Calculated properties

r2SCAN+rVV10 predicts that the etch step (*Ge)GeF3 + HCl(g) → *GeH + GeClF3(g) (HCl breaking the last Ge-Ge back bond; once the site has reacted with 2 F2) on Ge(111) with one F on each top Ge atom (1.25 nm² surface cell) (remark: not checked against measurements; an adsorbed atom starts beneath the surface; other bonds change too) has an energy change of reaction, separated reactants to products after desorption of 0.97 eV and a reaction energy to the adsorbed products, referenced to the separated reactants, excluding desorption of 0.37 eV.

r2SCAN on HSE06 geometries predicts that Co on Si's site in zinc-blende SiGe (space group F-43m) (an ordered alloy, charge -1, spin 1, about Cs symmetry, nucleus: Si with 4 Ge at 2.39 to 2.41 Å, 3.93 Å from the atom with the most spin, mean of 4 alike) (remark: the isotropic part lacks core polarization) has an isotropic HFCC of ²⁹Si of -10.6 MHz and an anisotropic part b of the silicon-29 hyperfine interaction (where A∥ = a + 2b) of -1.32 MHz.

PBEsol on r2SCAN+rVV10 geometries predicts that an M-phase (P21/c) HfO₂ (111) film with 6 layers of metal ions and vacuum on both sides (unpassivated, 49 Å² cell containing 2 Y_Hf and 1 oxygen vacancy, dopants in the first cation layer at the surface) (remark: the same calculation in r2SCAN+rVV10 missed its lab check) has a ΔE_seg of Y from the middle of the slab (favorable if < 0) of -0.939 eV per Y.

HSE06 on r2SCAN+rVV10 geometries gives a single layer of NbOI₂-structured TaOClBr with Cl and Br alternating on the bridging sites and the metal atoms paired across Cl (optimized from a polar starting geometry) (remark: not checked against measurements; it has no polar well; another form is lower than the polar one) a valence band maximum relative to the vacuum above (at 0.33 of the way from X to S) of -6.347 eV and an Y-point conduction-band minimum (CBM) measured from the upper-surface vacuum level of -4.475 eV.

transition-state theory with Eckart tunneling on ωB97M-V//ωB97X-D3(BJ) gives the bimolecular oxidative-addition reaction between Pt(CH₃)₂(CO)₂(g) and SiH₂Cl₂(g) producing Pt(SiH₂Cl)(CH₃)₂Cl(CO)₂(g) (remark: this method missed its lab check on rates; part of the path wasn't followed, so the barrier may be higher; may be far slower at low pressure) a log₁₀ of the second-order rate constant (cm³ molecule⁻¹ s⁻¹) in the infinite-pressure limit at 100 °C of -38.7, a log₁₀ of the second-order rate constant (cm³ molecule⁻¹ s⁻¹) in the infinite-pressure limit at 200 °C of -33.7, a log₁₀ of the second-order rate constant (cm³ molecule⁻¹ s⁻¹) in the infinite-pressure limit at 300 °C of -30.5 and a log₁₀ of the second-order rate constant (cm³ molecule⁻¹ s⁻¹) in the infinite-pressure limit at 400 °C of -28.2.

DFT (r2SCAN) gives an In atom (bonded to 5 O; to 4 O without the defect; 3.92 Å from the defect) at interstitial H (charge -1; as H on metal; nearest metals Zn at 1.6 Å, In at 2.2 Å, Zn at 2.4 Å, In at 3.1 Å and Zn at 3.1 Å) in amorphous In-Zn-O with In:Zn = 1:2 (remark: not checked against measurements; a learned potential made the glass; usually not the lowest form at this charge; without the cell's charged background, about 0.2 eV higher per unit of positive charge; with the core hole its sign may differ) an In 1s XPS binding energy shift (initial-state approximation) referenced to the mean of all In sites in the defect-free film of 0.47 eV and an initial-state In 1s core-level binding energy shift relative to the same atom in the defect-free structure of -0.33 eV.

DFT (r2SCAN) gives interstitial Ni in amorphous MgAl₂O₄ (charge state +2, E_F at midgap, averaged over the lowest-energy site of each cell) (remark: not checked against measurements; a learned potential made the glass) an E_sol (ref. bulk Ni) of 2.01 eV and an insertion energy relative to an isolated Ni atom of -2.58 eV.

ωB97M-V/SMD//B3LYP-D4 gives the aqueous cleavage of the Zn-O bond of Zn(OH)(H2O)2-OZn(OH)(H2O)2 (a cluster model of an oxide of In, Ga, Zn or Sn, such as IGZO or ITO) by two HF (microsolvated by 3 additional H2O, c(preassociated etchant) = 1 mol/L, entering ligand first adds to the metal center) (remark: this method missed its lab check; the metal has fewer neighbors than in many solids, so may react far more easily than its film; the metal may hold too few waters; ωB97M-V's barriers on metals are below measured ones; forms with a further bridge, which can be much lower, were left out) an in vacuo electronic energy contribution to the free energy of activation at 25 °C of -22.4 kJ mol⁻¹, a continuum solvation term of the activation Gibbs energy ΔG‡ at 25 °C of 68.6 kJ mol⁻¹, a ΔZPE‡ at 25 °C of -11.2 kJ mol⁻¹ and an entropy correction (-TΔS) to the Gibbs activation energy at 25 °C of 7.3 kJ mol⁻¹.

optB86b-vdW on r2SCAN geometries gives Be on Hf's site in HfB2 (space group P6/mmm) (remark: not checked against measurements; may not be converged with the cell's size) a heat of solution of beryllium (references: bulk Be and bulk Hf) of 4.27 eV.

RPBE on r2SCAN geometries predicts that a copper substitutional on aluminum (CuAl) in purple plague (AuAl₂) (space group Fm3̄m, #225) (chemical potentials bounded by the elemental phases or spontaneous vacancy formation, competing compounds not considered) (remark: not checked against measurements) has a dissolution energy of Cu from bulk Cu (Au-rich) of 0.13 eV and a dissolution energy of Cu from bulk Cu (Al-rich) of 0.76 eV.

HSE06 on r2SCAN geometries predicts that an O atom (bonded to 1 In and 2 Ga; 2.62 Å from the defect) at interstitial H (charge -1; as H on metal; nearest metals Ga at 1.6 Å, Zn at 1.8 Å, Ga at 3.1 Å, In at 3.2 Å and Ga at 3.3 Å) in amorphous mixed oxide of indium, gallium and zinc in the atomic proportions 1:3:2 (remark: such values missed their lab check; a learned potential made the glass; usually not the lowest form at this charge) has a ¹⁷O NMR quadrupolar coupling parameter C_Q of 4.98 MHz.

hybrid DFT (HSE06) gives a nitrogen substitutional on oxygen adjacent to a scandium substitutional on hafnium (NO–ScHf) in HZO (HfZrO₄) (space group Pc, #7) (ordered phase of the alloy, minimum-energy defect configuration at each q) (remark: the supercell may bias an open shell's anisotropy; a charge isn't stable at this strain; not checked against measurements) a formation enthalpy change of the defect in charge state +1 with +2% equibiaxial strain in the (001) plane, Fermi energy at the valence-band edge of -79 meV.

r2SCAN+rVV10 gives a C atom (in a molecule with no bond to the surface; bonded to 3 H and N; one of 4 alike) of intact adsorbed tetramethylethylenediamine on (101) surface of α-cristobalite SiO₂ with a single-silanol density of 4.9 nm⁻² (adsorbed at a surface density of 0.61 × 10¹⁴ per cm²) a shortest C–H bond length of 1.09 angstrom, a longest C–H bond length of 1.10 angstrom, a bonded C–N distance of 1.46 angstrom and a vertical distance above the highest heavy atom of the adsorbate-free surface of 1.7 angstrom.

HSE06 on r2SCAN geometries predicts that interstitial Co in amorphous Zn₂SiO₄ (total cell charge 0, mean over cells of the lowest-energy site) (remark: not checked against measurements; a learned potential made the glass; charge or spin leaves the guest in some cells; an electronic state is unsure) has an insertion energy relative to an isolated Co atom of -2.58 eV.

DFT (r2SCAN) gives near-interface Cu_Ga in an a-SiO₂/a-InGaZnO₄ stack (2.8 Å deep in a-InGaZnO₄, measured from interface 1) (remark: one site in one model; shallow levels aren't counted; includes a wider rearrangement of the stack) a stable charge state at the VBM of amorphous InGaZnO₄ of 1 e and an equilibrium charge state at E_F = E_C in a-InGaZnO₄ of -1 e.

DFT (r2SCAN) predicts that an O atom (bonded to 3 Ga and 1 Zn at 1.90 to 2.29 Å) in amorphous Ga-Zn-O with Ga:Zn = 5:1 (quenched structure 7, no defects) (remark: such values missed their lab check; a learned potential made the glass) has a ¹⁷O NMR quadrupolar coupling parameter C_Q of -3.63 MHz and an asymmetry parameter η of the electric field gradient tensor of 0.82.

r2SCAN+rVV10 gives polar o-HfO₂ with 12.5% of the cations replaced by Al and 3.12% of the O sites left vacant as compensation ((111) layer under equibiaxial strain of -2%, one Hf₂₈Al₄O₆₂ special quasi-random cell, domain-wall-free switching through Pbcm with oxygen displaced across the cation layers) (remark: a more distorted form of the stress-free polar phase is lower) a volume per cation site (TS) of 31.26 Å^3 and a calculated bandgap (at the transition state) of 3.73 eV.

TASK gives the O-decorated V_N near the interface between SiO₂ and GaN(11̄00) (GaN side of interface 1, d = 0.5 Å) (remark: one site in one model; shallow levels aren't counted) a preferred charge state in the p-type limit (Fermi level at the GaN VBM) of 1 e and a q (E_F at GaN CBM) of -1 e.

PBEsol ΔSCF on r2SCAN+rVV10 geometries gives a surface Zr atom (bonded to 6 O, and to P of the adsorbate; 1.1 Å below the adsorbate-free surface's top heavy atom) beside intact adsorbed PH3 on bare, unpassivated (1̄11) surface of the monoclinic polymorph of ZrO₂ (adsorbed at a surface density of 0.75 × 10¹⁴ per cm²) (remark: its lab check passed, but had no case like this; less sure for a transition metal in a compound) a ΔBE(Zr 3d5/2) vs. the substrate peak of 0.10 eV.

hybrid DFT (HSE06) predicts that a magnesium substitutional on gallium adjacent to an arsenic vacancy (MgGa–VAs) in cubic gallium arsenide (charge +1, spin 1/2, about C3v symmetry, nucleus: Ga with 4 As at 2.47 to 2.49 Å, 3.82 Å from the atom with the most spin, mean of 3 alike) (remark: this charge is never the stable one; not fully relaxed) has an atomic spin population (Voronoi partitioning) of 0.006 electrons, a site-projected net spin of s character (PAW sphere) of 0.001 electrons, a PAW-sphere p spin population of the atom of 0.003 electrons and a d contribution to the site's PAW-sphere spin magnetisation of 0.001 electrons.

hybrid DFT (HSE06) predicts that a lithium substitutional on gallium adjacent to a lithium interstitial defect (Li_Ga–Liᵢ) in beta-gallium oxide (charge 0, spin 1/2, on the Ga site with 4 O at a mean 1.84 Å, about C1 symmetry, nucleus: Ga with 4 O at 1.81 to 1.88 Å, 1.88 Å from the atom with the most spin) (remark: a lower, rearranged state exists; the isotropic part lacks core polarization) has a ⁶⁹Ga A-tensor eigenvalue of least magnitude of -76.6 MHz, an intermediate-magnitude principal value of the ⁶⁹Ga hyperfine tensor of -79.6 MHz and a ⁶⁹Ga A-tensor eigenvalue of largest magnitude of -81.8 MHz.

harmonic transition-state theory on r2SCAN+rVV10//rev-vdW-DF2 predicts that the reaction SiHBr* → SiBr* + H* on Mo/Si-terminated tetragonal MoSi2(110) (remark: the same calculation in rev-vdW-DF2 missed its lab check on barriers; only an estimate, as no saddle converged) has a log10 of the rate constant of the forward reaction in s⁻¹ at 200 °C of 6.7, a log10 of the rate constant of the forward reaction in s⁻¹ at 300 °C of 7.8, a log10 of the rate constant of the forward reaction in s⁻¹ at 400 °C of 8.6 and a log10 of the reverse rate coefficient in s⁻¹ per surface site at 300 °C, for unit coverages of the reacting species of 8.1.

DFT (r2SCAN) gives interstitial O in amorphous In-Ga oxide (In:Ga = 1:5) (remark: a learned potential made the glass; not checked against measurements; it may sooner change its charge at most sites; a lower hop is often missed) a standard deviation over sites of the lowest single-hop barrier (charge 0, the O-O bond passes to another pair of O) of 0.14 eV.

r2SCAN+rVV10 gives a single Sb adatom on bare AlN(10-10) a nearest N neighbor distance in the transition-state geometry of the most favorable hop of 2.47 angstrom, a saddle-point height over the outermost atom of the clean surface, lowest-energy hopping path of 1.89 angstrom, a Bader charge at the transition state of the lowest-barrier hop of -0.14 e and a magnitude of the adatom's Hirshfeld spin moment at the transition state of the lowest-barrier hop of 0.40 μ_B.